transition-state theory on r2SCAN+rVV10 gives the reaction [C5H7O2]* + Ru(tmm)(CO)3 → [C5H7O2]Ru(tmm)(CO)2* + CO (Ru(tmm)(CO)3 = tricarbonyl(trimethylenemethane)ruthenium) at a full inhibitor layer of acetylacetone (enol) (bound by Hacac → C5H7O2* + ½ H2; 2.7 per nm²) on bare Cu(111) (1.48 nm² cell, gas at 10 Pa) (remark: not checked against measurements; from a constrained structure, not a true saddle; with estimated vibrations) a log10 of the prefactor of the reaction from the adsorbed state in s⁻¹ (250 °C) of 13.6 and a log10 of the rate constant of the reaction from the adsorbed state in s⁻¹ (250 °C) of -6.8. HSE06-D3(BJ)//r2SCAN+rVV10 predicts that HfCl4 adsorbed on hydrogen-passivated Si<sub>0.5</sub>Ge<sub>0.5</sub>(100)-(2×1) surface with a single H on every dimer atom (1.22 nm² of surface per supercell) (remark: not checked against measurements; one random arrangement of the alloy) has a molecular adsorption energy (negative if bound) of -0.74 eV. r2SCAN+rVV10 predicts that Ag_4 cluster on α-cristobalite SiO<sub>2</sub>(101) functionalized with F at 4.9 per nm² (energetically preferred 3D or upright adsorption geometry) has a shortest Ag-Ag distance within the cluster of 2.57 Å, a shortest distance to a surface O atom of 2.57 Å, a net Bader charge on the cluster of 0.10 e, a net Hirshfeld spin moment on the cluster of 0.0 μB and an adhesion energy against the free cluster frozen in this shape (positive if bound) of 0.72 eV. r2SCAN-D4//ωB97X-D3(BJ) predicts that AlH(CH<sub>3</sub>)<sub>2</sub> + CH<sub>3</sub> → AlH(CH<sub>2</sub>)(CH<sub>3</sub>) + CH<sub>4</sub> (abstraction, gas phase) has a reaction enthalpy at 298 K of -26.0 kJ/mol. r2SCAN+rVV10 predicts that RP-structured Ca<sub>3</sub>Hf<sub>2</sub>O<sub>7</sub> ((001) film at -2% biaxial strain, space group Cmc21, the ideal Ruddlesden-Popper cell's axes a ≤ b) (remark: this method missed its lab check; r2SCAN+rVV10 missed a lab check of how strain shifts anatase's soft mode) has a soft-mode frequency along a of 97 cm-1, a soft-mode frequency along b of 97 cm-1, a soft-mode frequency along c of 81 cm-1, a soft-mode share of the ionic permittivity along a of 0.14, a soft-mode share of the ionic permittivity along b of 0.14 and a soft-mode share of the ionic permittivity along c of 0.17. DFT (r2SCAN) gives an O atom (bonded to 1 In, 1 Ga and 2 Zn; to 1 In, 1 Ga and 1 Zn without the defect; 2.57 Å from the defect) at interstitial H (charge -1; as a hydroxyl; nearest metals Ga at 2.4 Å, In at 2.6 Å, Ga at 2.6 Å, In at 3.0 Å and Zn at 3.1 Å) in amorphous 2:3:1 indium-gallium-zinc oxide (remark: not checked against measurements; a learned potential made the glass; metals trap two of the electrons, and in HSE06 such forms are almost never as stable as charge +1; without the cell's charged background, about 0.2 eV higher per unit of positive charge; with the core hole its sign may differ) an initial-state O 1s binding-energy shift (relative to its element's mean in the defect-free film) of -0.29 eV and an initial-state O 1s binding-energy shift (relative to the same atom without the defect) of -0.44 eV. DFT (r2SCAN) gives Na on Ru's site in amorphous Ru50Ta50 (mean over sites) (remark: this method missed its lab check; a learned potential made the glass; only 1 site gave a value; sites were chosen for an easy hop of the host's atom) an activation energy of the vacancy hop relative to Ru's own (barrier difference less binding) of -1.28 eV. DD-RSH-CAM gives Na on Ce's site in ceria (CeO2) [Fm-3m] a distance from the Na atom to its nearest neighbour, O (charge +1) of 2.17 Å, a displacement of the Na atom from the lattice site (charge +1) of 0.56 Å, a distance from the Na atom to its nearest neighbour, O (charge 0) of 2.26 Å, a displacement of the Na atom from the lattice site (charge 0) of 0.37 Å, a distance from the Na atom to its nearest neighbour, O (charge -3) of 2.53 Å and a displacement of the Na atom from the lattice site (charge -3) of 0.00 Å.